{"compound": "strontium lanthanum ruthenium oxide Sr2LaRuO6", "space_group": "No. 148", "system": "(11-20) biaxial strain, ε = -3%", "method": "MACE-MPA-0 (machine-learned potential)", "energy difference ΔE with respect to the unstrained lattice [meV/atom]": 16.32, "average in-plane stress (σ_xx + σ_yy)/2 (tensile > 0) [GPa]": -6.011}
{"compound": "Ga4TeSe2S", "space_group": "No. 156", "system": "uniaxial strain ε = -0.5% along [11-20]", "method": "SevenNet-l3i5+D3(BJ) (machine-learned potential)", "energy difference ΔE with respect to the unstrained lattice [meV/atom]": 0.098, "uniaxial stress (+ tensile, − compressive) [GPa]": -0.245}
{"compound": "ZrSnGeSi3N8", "space_group": "No. 160", "system": "uniaxial strain ε = +2.4% along [0001]", "method": "PET-OMAD-S (machine-learned potential)", "energy difference ΔE with respect to the unstrained lattice [meV/atom]": 6.502, "uniaxial stress (+ tensile, − compressive) [GPa]": 7.935}
{"compound": "scandium niobium oxide ScNbO4", "space_group": "No. 65", "system": "uniaxial strain ε = +1.5% along [010]", "method": "PBE", "energy difference ΔE with respect to the unstrained lattice [meV/atom]": 1.897, "uniaxial stress (+ tensile, − compressive) [GPa]": 3.498}
{"compound": "molybdenum oxide MoO3", "space_group": "No. 63", "system": "(010)-plane biaxial strain: +3%, cell clamped out of plane", "method": "rev-vdW-DF2", "energy difference ΔE with respect to the unstrained lattice [meV/atom]": 28.31, "average in-plane stress (σ_xx + σ_yy)/2 (tensile > 0) [GPa]": 11.70}
{"compound": "SiGe5N8", "space_group": "No. 6", "system": "uniaxial strain ε = -0.75% along [001]", "method": "PET-OMat-S (machine-learned potential)", "energy difference ΔE with respect to the unstrained lattice [meV/atom]": 0.500, "uniaxial stress (+ tensile, − compressive) [GPa]": -1.710}
{"compound": "orthorhombic Ba2In2O5", "system": "uniaxial strain ε = +1.5% along [001]", "method": "MACE-MPA-0+D3(BJ) (machine-learned potential)", "energy difference ΔE with respect to the unstrained lattice [meV/atom]": 1.368, "uniaxial stress (+ tensile, − compressive) [GPa]": 1.671}
{"compound": "Ba2Mn3As2O2", "space_group": "No. 119", "system": "[110] axis strained by -3%, remaining dimensions unchanged", "method": "MACE-MPA-0 (machine-learned potential)", "energy difference ΔE with respect to the unstrained lattice [meV/atom]": 8.109, "uniaxial stress (+ tensile, − compressive) [GPa]": -4.011}
{"compound": "TaMoSe4", "system": "sheet, +3% uniaxial strain in its plane, at right angles to a shortest lattice vector, other dimensions held", "method": "PET-MAD-S 1.6 (machine-learned potential)", "energy difference ΔE with respect to the unstrained lattice [meV/atom]": 8.254, "uniaxial membrane stress (negative in compression) [N/m]": 2.612}
{"compound": "CsPbBr2I", "space_group": "No. 123", "system": "(100) biaxial strain, ε = +1.6%", "method": "PET-OMat-S (machine-learned potential)", "energy difference ΔE with respect to the unstrained lattice [meV/atom]": 2.989, "average in-plane stress (σ_xx + σ_yy)/2 (tensile > 0) [GPa]": 0.622}
{"compound": "SiO2", "space_group": "P6222", "system": "+3% biaxial strain in the (10-10) plane, other dimensions held", "method": "non-SCC DFTB (tight binding)", "energy difference ΔE with respect to the unstrained lattice [meV/atom]": 23.94, "average in-plane stress (σ_xx + σ_yy)/2 (tensile > 0) [GPa]": 9.326}
{"compound": "CdTeMoO6", "space_group": "No. 113", "system": "(001) biaxial strain, ε = -3%", "method": "rev-vdW-DF2", "energy difference ΔE with respect to the unstrained lattice [meV/atom]": 15.38, "average in-plane stress (σ_xx + σ_yy)/2 (tensile > 0) [GPa]": -5.821}